Within r2SCAN on r2SCAN+rVV10 geometries, a surface Cu atom (bonded to 9 Cu, and to Al of the adsorbate; level with the adsorbate-free surface's top heavy atom; one of 3 alike) beside intact adsorbed AlMe on bare Cu(111) surface (surface coverage 1.14 nm⁻²) is found to have a ground-state Bader charge of Cu of -0.35 e and a net Bader charge of the core-ionized copper atom, core-hole charge included of 0.17 e.